Calculated properties

formula	symmetry	case	functional	remark	result
Zn₃MgSe₂Te₂	#156	antimony atom occupying a zinc lattice site (next to 1 Se and 3 Te), on 1 of 12 sublattice sites	HSE06	-	computed occupied-unoccupied gap 0.000 eV
Ga₃In₅Ba₂	#115	-	PET-OMAD-S (machine-learned potential)	-	mean atomic volume 26.4 Å³ per atom
K2PdS2	Cmc21	(010) surface, 5.7 Å film	r2SCAN	-	ionization potential 2.86 eV
Al₃Pd₂RhHf₃	#189	(101̄0) surface, 18.6 Å thick layer	mBEEF	doubtful: it includes the strain energy of another functional's geometry	surface energy 2.01 J/m²
In₆NiRh₅	#10	neutral vacancy on the indium sublattice (next to 6 In, 1 Ni and 7 Rh), supercell size: 24 atoms	PBEsol	-	DOS within ~0.4 eV of EF 0.409 states/eV per atom
Ga3Al2P5	Imm2	(100) surface, 5.8 Å film	HSE06	-	computed minimum vertical band gap 1.387 eV
ReVW₂S₈	#25	neutral antisite vanadium on the tungsten sublattice (site 1 of 2), relative to the pure elements, supercell of 24 atoms	LDA	doubtful: it includes the strain energy of another functional's geometry	formation energy -0.16 eV
Ga₃Co₄Fe	#123	osmium atom occupying an iron lattice site, on 1 of 4 sublattice sites	r2SCAN	-	DOS within ~0.4 eV of EF 0.411 states/eV per atom; spin polarization P close to the Fermi level 16.29 %; largest atomic spin magnetic moment 3.133 Bohr magnetons